DFT results

elementary step CH<sub>3</sub>CO* + * → CH<sub>3</sub>C* + O* on Ru(10-15)
functional: harmonic transition-state theory on rev-vdW-DF2
remark: this method missed its lab check on barriers
log10 of the forward rate constant in s⁻¹ at 200 °C: 7.0
log10 of the forward rate constant in s⁻¹ at 300 °C: 8.0
log10 of the forward rate constant in s⁻¹ at 400 °C: 8.7
lg(k<sub>rev</sub>/s⁻¹) at 300 °C, site-normalised, unit coverages: -1.1